First-principles data

* Au5As (P4/mmm): r2SCAN colour CIELAB (L*) 86, colour CIELAB (a*) 0.00, colour CIELAB (b*) 12, colour CIELAB (C*) 12
* ZrW2B4 (Immm): r2SCAN plasma frequency 5.71 eV, rms Fermi velocity 6.89 ×10⁵ m/s, resistivity times mean free path 11.0 ×10⁻¹⁶ Ω m², lowest plasma frequency 5.40 eV, highest plasma frequency 5.98 eV, resistivity times mean free path along best axis 10.2 ×10⁻¹⁶ Ω m²
* Y2Ni3CuP4 (P-4m2): r2SCAN bulk modulus 145 GPa
* Y3Mg4Ag (P4/mmm): r2SCAN bulk modulus 47 GPa
* TlNO2 (P3121): r2SCAN mean Bader basin volume (Tl) 28.0 Å³, mean Bader basin volume (N) 10.1 Å³, mean Bader basin volume (O) 13.8 Å³
* Ca2YOsO6 (P2_1/c): r²SCAN shifted to the HSE06 gap refractive index at 589 nm (at 22° from a) 2.20, refractive index at 589 nm (along b) 2.22, refractive index at 589 nm (at 12° from c) 2.26
* Ta3Mn2Ru (P4/mmm): r2SCAN field gradient Vzz (Mn) 0.15 ×10²¹ V/m², field gradient's asymmetry (Mn) 0.00, quadrupole coupling size (Mn) 1.22 MHz, highest NQR line (Mn) 0.367 MHz, field gradient Vzz (Ru) 0.31 ×10²¹ V/m², field gradient's asymmetry (Ru) 0.00
* C13H14O7 (C2/c): r²SCAN+rVV10 volume 8.7 Å³/atom
* Y11Mg9Pd4 (Cmmm): r2SCAN states at the Fermi level per eV per atom of its element (Y 4d) 1.33, states at the Fermi level per eV per atom of its element (Pd 4d) 0.089
* V2Ru5Ge (Pbam): r2SCAN volume 13.4 Å³/atom
* Ca3Ni3Ge (Cmcm): r2SCAN width of hyperbolic range 0.00 eV, mean interband ε2 from 800 to 2500 nm 30
* La3Pt7Si4 (C2/m): r2SCAN mean Bader charge (La) 1.62 e, mean Bader charge (Pt) -1.03 e, mean Bader charge (Si) 0.58 e
* Mg2RhGeSi (C2/m): r2SCAN elastic constant (C46) 0.4 GPa
* Mg5Rh6As (Immm): r2SCAN bulk modulus 140 GPa
* Ti5Nb2 (C2/c): r2SCAN nearest neighbours (Nb–Nb) 2.76 Å, nearest neighbours (Ti–Ti) 2.76 Å, nearest neighbours (Ti–Nb) 2.77 Å
* Y3GaSe2 (Immm): r2SCAN bulk modulus 72 GPa
* RbBeCl3 (C2/m): r²SCAN+rVV10 nearest neighbours (Be–Cl) 1.98 Å, nearest neighbours (Rb–Cl) 3.33 Å
* PtZn2 (Cmcm): r2SCAN interband ε2 (0.5 eV) 76, interband ε2 (0.75 eV) 45, interband ε2 (1 eV) 30, interband ε2 (1.25 eV) 25, interband ε2 (1.5 eV) 20, interband ε2 (2 eV) 12
* Ba2PrPaO6 (P2_1/c): r2SCAN electrons per atom (filled shells, Pa 5f) 1.5, band centre from the valence band top (filled shells, Pa 5f) -1.29 eV, electrons per atom (filled shells, O 2p) 4.9, band centre from the valence band top (filled shells, O 2p) -1.45 eV
* C11H8Cl2N2OS (P-1): r²SCAN+rVV10 field gradient Vzz (O) -14.6 ×10²¹ V/m², field gradient's asymmetry (O) 0.12, quadrupole coupling size (O) 9.03 MHz, highest NQR line (O) 2.70 MHz, field gradient Vzz (S) 16.7 ×10²¹ V/m², field gradient's asymmetry (S) 0.54
* C6H4F3N (P212121): r²SCAN+rVV10 hole mass (along a) 3.3 m_e
* CaPd6Si4 (P-6m2): r2SCAN width of hyperbolic range 0.00 eV, mean interband ε2 from 800 to 2500 nm 39
* Ca4Cu3Am2O8Cl4 (I4/mmm): r²SCAN+U+rVV10 electrons per atom (filled shells, O 2p) 5.1, band centre from the Fermi level (filled shells, O 2p) -4.13 eV, electrons per atom (filled shells, Cl 3p) 5.7, band centre from the Fermi level (filled shells, Cl 3p) -4.76 eV
* Ca2YPaO6 (R3): r²SCAN shifted to the HSE06 gap refractive index at long wavelengths 1.88, electronic permittivity 3.54, refractive index at 589 nm 1.91, birefringence at long wavelengths 0.016, birefringence at 589 nm 0.016, Abbe number 44